Computed values

Q: What does B2GP-PLYP-D3(BJ)//ωB97X-D3(BJ) give for gaseous SF3Cl (name: chlorotrifluorosulfur) (remark: not checked against measurements)?
A: The VIE is 12.20 eV, the adiabatic ionization potential (cation consists of loosely bound fragments) is 10.30 eV, the VEA is 0.50 eV and the first VDE of the corresponding monoanion is 4.51 eV.

Task: estimate the ωB97M-V//ωB97X-D3(BJ) result for the gas-phase dissociative electron attachment e⁻ + Cu(allyl)2 → Cu(allyl)⁻ (rearranged) + allyl (remark: not checked against measurements).
Answer: thermochemical threshold E_th(0 K) 0.80 eV

Task: estimate the DD-PBE0 on HSE06 geometries result for a vacancy of O in HfZrO4 in Pc (polar orthorhombic phase, Hf and Zr in alternate (001) planes, charge +1, spin 1/2, on the O site with 1 Hf and 2 Zr at a mean 2.11 Å, about C1 symmetry, nucleus: O with 2 Zr at 2.14 to 2.15 Å and 2 Hf at 2.14 to 2.29 Å, 2.15 Å from the atom with the most spin).
Answer: isotropic part of the ¹⁷O hyperfine tensor -13.3 MHz, anisotropic ¹⁷O hyperfine coupling constant b (A∥ = a + 2b) -2.06 MHz, ¹⁷O nuclear quadrupole coupling e²Qq/h -1.18 MHz and site spin magnetisation (Voronoi-cell integration) 0.014 electrons

Q: What does scalar-relativistic PBE0 give for a pair of neutral Cl and Tc atoms in vacuum (ΔE = E_pair − ΣE_atom, lowest electronic state identified) (remark: not checked against measurements)?
A: The interaction energy ΔE_int at 0.6 Å is 767.4 eV, the interaction energy ΔE_int at 0.7 Å is 468.1 eV, the interaction energy ΔE_int at 0.8 Å is 291.0 eV, the interaction energy ΔE_int at 0.9 Å is 177.7 eV, the interaction energy ΔE_int at 1 Å is 109.2 eV and the interaction energy ΔE_int at 1.1 Å is 68.78 eV.

Task: estimate the rev-vdW-DF2 result for CH3NC(CH3)(O)NCH2(ads) on Co(0001).
Answer: net Bader charge of the adsorbate -1.30 e, change in work function due to adsorption of one adsorbate per 0.85 nm² -1.03 eV and highest-frequency harmonic mode of the adsorbate 3042 cm⁻¹

Task: estimate the harmonic transition-state theory on RPBE//rev-vdW-DF2 result for the Ir(CH2CHCH2)2* → Ir(CH2CHCH2)(CH2CCH2)* + H* step on the Si-terminated IrSi(011) slab (axes b < a < c).
Answer: lg(k_fwd/s⁻¹) at 200 °C 4.1, lg(k_fwd/s⁻¹) at 300 °C 5.8, lg(k_fwd/s⁻¹) at 400 °C 6.9 and log10 of the site-normalized backward rate constant in s⁻¹ at unit coverages, 300 °C 2.0

Task: estimate the HISS result for interstitial O in non-crystalline In-Zn oxide of metal ratio In:Zn = 5:1 (at a site where it rests at charge 0 as a peroxide ion, with O bonded to Zn at 1.98 Å, Zn at 2.05 Å, In at 2.22 Å, and O bonded to Zn at 2.01 Å, In at 2.42 Å, In at 2.44 Å) (remark: a learned potential made the glass; not checked against measurements, and a related check on crystals missed; a single hole may be bound too weakly; one site in one model; includes a lasting rearrangement of the glass).
Answer: effective correlation energy U -1.06 eV

Task: estimate the PBE0-D3(BJ) on r²SCAN+rVV10 geometries result for the reaction B-O + NH3 → B-NH2 + H-O of one molecule with one B-O bond in borophosphosilicate glass with three B and two P to 14 Si (modelled as Si28B6P4O75) (at one 1.37 Å bond picked as typical, with the attacked B bonded to 3 O, and the leaving O to 1 B and 1 Si at an angle of 138° to the bond) (remark: not checked against measurements; the glass is a bond-switching model).
Answer: insertion energy of the intact molecule from the gas phase to a site beside the bond in the empty glass -0.72 eV

Task: estimate the r2SCAN result for the (20-25) twin grain boundary in WC-structured WC (remark: not checked against measurements; a lower structure may exist).
Answer: reversible work of separation into plain, relaxed crystal faces 6.85 J m-2

Q: What does r²SCAN-D4//ωB97X-D3(BJ) give for the gas-phase dissociative electron attachment e⁻ + TaCl4(dmp) → TaCl3(dmp) + Cl⁻ (dmp: 3-dimethylaminopropyl) (remark: not checked against measurements)?
A: The thermochemical threshold E_th(0 K) is 0.40 eV.

Q: What does RPBE//rev-vdW-DF2 give for the reaction Al(CH3)3Cl* + RuCl3* → Al(CH3)2Cl* + Ru(CH3)Cl3* on the Al-terminated RuAl(100) surface (remark: an adsorbate has partly split; a bond is so stretched that an adsorbate may be little more than its pieces; close to its periodic image, so may depend on the cell's size; the barrier may be far too high, as the path may not begin at the reactant's lowest pose; only an estimate, as no saddle converged)?
A: The activation barrier with respect to the separately adsorbed reactants is 1.53 eV.

Q: What does DD-r²SCAN give for Si on Hf's site in monoclinic HfO2 in P21/c (in its lowest form at each charge) (remark: the supercell may bias an open shell's anisotropy; not checked against measurements)?
A: The slope of defect formation energy vs. (001) biaxial tensile strain, charge state -1, Fermi level at VBM is -28 meV/% and the strain coefficient of the formation energy for uniaxial stress along [100], tension positive, charge state q = -1, E_F = VBM is -90 meV/%.

Task: estimate the PBEsol on rescaled r²SCAN geometries result for a free-standing 0.99 nm thick (001) film of Ru2Si in Pnma (16 atomic layers, both faces Si-terminated and cut 0.24 Å above the next Ru layer, 300 K, current along [100]) (remark: not checked against measurements).
Answer: width-normalized ballistic conductance 5.61 G₀/nm, ballistic conductance per unit cross-sectional area 0.442 ×10¹⁵ S/m², ballistic conductance per area normalized to the bulk value 0.858 and conductivity normalised by its bulk value at the same constant τ 0.676

Q: What does HSE06 on r²SCAN geometries give for an O atom (bonded to 1 In and 2 Ga; to 2 In and 1 Ga without the defect; 2.38 Å from the defect) at an O vacancy (charge +2; the missing O was bonded to 1 In and 2 Ga; nearest metals Ga at 1.6 Å, Ga at 2.1 Å, In at 2.3 Å, In at 3.3 Å and Zn at 3.6 Å) in amorphous InGaZnO4 quenched at 270 K/ps (remark: such values missed their lab check; a learned potential made the glass; includes a lasting rearrangement of the glass)?
A: The oxygen-17 quadrupolar coupling C_Q is 4.35 MHz.

Q: What does HSE06 on r²SCAN+rVV10 geometries give for wurtzite GaN with Lu on 50% of the cation sites (stress-free, one quasi-random Ga24Lu24N48 cell, lowest unconstrained path found for polarization reversal in 48 formula units)?
A: The calculated energy band gap (at the transition state) is 2.69 eV.

Task: estimate the HSE06 on r²SCAN geometries result for a Ga atom (with a share of the trapped electrons; neighbours O at 1.88, 1.90 and 1.96 Å; nearest metal Ga at 2.43 Å; 3.1 Å from the defect) at interstitial H (charge -1; as a hydroxyl; nearest metals Ga at 2.4 Å, In at 2.6 Å, Ga at 2.9 Å, Ga at 3.0 Å and Ga at 3.1 Å) in amorphous InGaO_x (In/Ga = 1/1) (remark: such values missed their lab check; a learned potential made the glass; metals trap two of the electrons, and in HSE06 such forms are almost never as stable as charge +1; includes a lasting rearrangement of the glass).
Answer: C_Q(⁷¹Ga) -30.9 MHz and quadrupolar asymmetry parameter η_Q 0.26

Task: estimate the LAK on r²SCAN geometries result for an O atom (bonded to 2 In and 2 Ga; 3.22 Å from the defect) at an O vacancy (charge 0; the missing O was bonded to 2 In and 1 Ga; nearest metals Ga at 1.4 Å, In at 1.8 Å, In at 2.3 Å, Zn at 2.7 Å and Zn at 3.4 Å) in In-Ga-Zn oxide (amorphous, 4:2:3 metal atomic ratio) (remark: such values missed their lab check; a learned potential made the glass).
Answer: oxygen-17 quadrupolar coupling C_Q 4.26 MHz

Task: estimate the harmonic transition-state theory on r²SCAN+rVV10//rev-vdW-DF2 result for the reaction TiCp(NH)Cl3* → TiCpCl3* + NH* on N/Ti-terminated TiN(100) (remark: the same calculation in rev-vdW-DF2 missed its lab check on barriers).
Answer: lg(k_fwd/s⁻¹) at 200 °C -9.0, lg(k_fwd/s⁻¹) at 300 °C -4.9, lg(k_fwd/s⁻¹) at 400 °C -2.0 and log10 of the site-normalized backward rate constant in s⁻¹ at unit coverages, 300 °C 6.5

Task: estimate the r²SCAN-D4//ωB97X-D3(BJ) result for the gas-phase silylation reaction Ti(CH3)Cl3 + SiH4 → Ti(SiH3)Cl3 + CH4 (remark: not checked against measurements).
Answer: heat of reaction ΔH at 298 K 4.0 kJ mol⁻¹

Q: What does PBEsol give for wz-AlN:Ca,Zr with 4.17% Ca and 4.17% Zr as percentages of all cation sites (cell and ions relaxed to zero stress, one Al44Ca2Zr2N48 SQS cell, single ferroelectric domain) (remark: not checked against measurements)?
A: The C11 is 339 GPa, the C12 is 137 GPa, the C13 is 114 GPa, the C33 is 300 GPa and the C44 is 101 GPa.

Task: estimate the r²SCAN with semicore states result for a Ga atom (bonded to 4 O at 1.87 to 1.91 Å) in am-Ga2O3 (defect-free, melt-quenched sample 4) (remark: such values missed their lab check; a learned potential made the glass).
Answer: C_Q(⁷¹Ga) -19.9 MHz

Task: estimate the ωB97M-V//ωB97X-D3(BJ) result for gaseous WF3Cl3 (name: trichlorotrifluorotungsten).
Answer: change in cation energy upon geometry optimization from the neutral structure -1.03 eV and energy of the optimised anion relative to the vertically formed anion -0.28 eV

Q: What does PBEsol ΔSCF on r²SCAN+rVV10 geometries give for an O atom (in C5H3F6O2; bonded to H and C; donating an H bond to O) of reacted hexafluoroacetylacetone (enol) (turned into C5H3F6O2 (with H from the slab, on Si)) on Si0.5Ge0.5(100)-(2×1):H with one H per dimer atom (surface coverage 0.82 nm⁻²) (remark: its lab check passed, but had no case like this; one random arrangement of the alloy; other products may be lower)?
A: The O 1s binding energy (referenced to the vacuum level of the adsorbate-free surface, calibrated to one measured line) is 538.08 eV.

Q: What does HSE06 on r²SCAN geometries give for a Zn atom (bonded to 4 O at 1.91 to 2.08 Å) in amorphous GaZnO_x (Ga/Zn = 1/2) (defect-free, melt-quenched sample 1) (remark: such values missed their lab check; a learned potential made the glass)?
A: The ⁶⁷Zn C_Q is 16.4 MHz.

Task: estimate the harmonic transition-state theory on rev-vdW-DF2 result for *SiH2CH3 → *CH3 + *SiH2 on the Si-terminated (112) facet of tetragonal-phase MoSi2 (remark: this method missed its lab check on barriers; only an estimate, as no saddle converged).
Answer: lg(k_fwd/s⁻¹) at 200 °C 2.9, lg(k_fwd/s⁻¹) at 300 °C 4.5, lg(k_fwd/s⁻¹) at 400 °C 5.7 and log10 of the site-normalized backward rate constant in s⁻¹ at unit coverages, 300 °C 1.7

Task: estimate the PBE0-D3(BJ) result for gaseous [In(OMe)3]2.
Answer: smallest In-O interatomic distance, central atom to ligand 1.975 Å, longest center-to-ligand In-O distance 2.142 Å, intrinsic atomic orbital (IAO) charge of the central In atom 1.37 e, net Bader charge on the In center 1.91 e and separation of the two central atoms 3.313 Å

Q: What does DD-r²SCAN give for a technetium interstitial defect in Si (spin magnetic moments of 1 and 2 μB in charge states 0 and -1, respectively) (remark: such values missed their lab check)?
A: The PL FWHM (0 K, electron capture, initial charge 0) is 0.05 eV and the emission linewidth at 0 K for hole capture by the -1 charge state is 0.05 eV.

Q: What does harmonic transition-state theory on optB88-vdW//rev-vdW-DF2 give for surface decomposition of CH3CH2CH2C* to CH3CH2CHC* + H* on the Si termination of TiSi2(111) in the C54 phase (remark: the same calculation in rev-vdW-DF2 missed its lab check on barriers)?
A: The lg(k_fwd/s⁻¹) at 200 °C is 6.8, the lg(k_fwd/s⁻¹) at 300 °C is 7.9, the lg(k_fwd/s⁻¹) at 400 °C is 8.6 and the log10 of the site-normalized backward rate constant in s⁻¹ at unit coverages, 300 °C is 8.0.

Q: What does RPBE give for a substitutional ruthenium impurity in Ag in Fm-3m, #225 (remark: it's magnetic in only some functionals)?
A: The m_loc(Ru defect), sign relative to the total moment of the cell is 1.03 μ_B.

Task: estimate the harmonic transition-state theory on r²SCAN+rVV10//rev-vdW-DF2 result for the dissociation of adsorbed Mo(N(CH3)2)4 into adsorbed Mo(N(CH3)2)3 and N(CH3)2 on Si-terminated Mo3Si(110) (remark: the same calculation in rev-vdW-DF2 missed its lab check on barriers; no saddle was found on the path).
Answer: log10 of the site-normalized backward rate constant in s⁻¹ at unit coverages, 300 °C -12.2 and log10 of the reaction probability per gas-surface collision at 300 °C 0.0

Q: What does r2SCAN give for interstitial H in 4H-SiC in P63mc (4H polytype, charge -1, C3v symmetry, local vibrational mode: the 2nd highest of 2, 2-fold degenerate)?
A: The fraction of the mode's kinetic energy localized on the defect's H atom is 0.94.

Q: What does PBEsol on HSE06 geometries give for a copper–vacancy defect pair (Cu(Zn)–V(Zn)) in ZnO (charge 0, spin 3/2, about C1 symmetry, nucleus: Zn with 4 O at 1.94 to 2.01 Å, 4.57 Å from the atom with the most spin) (remark: another electronic state than HSE06's; sensitive to the k-mesh; the isotropic part lacks core polarization)?
A: The ⁶⁷Zn isotropic hyperfine interaction A_iso is -4.04 MHz and the axial hyperfine parameter b(⁶⁷Zn) (where A∥ = a + 2b) is -0.41 MHz.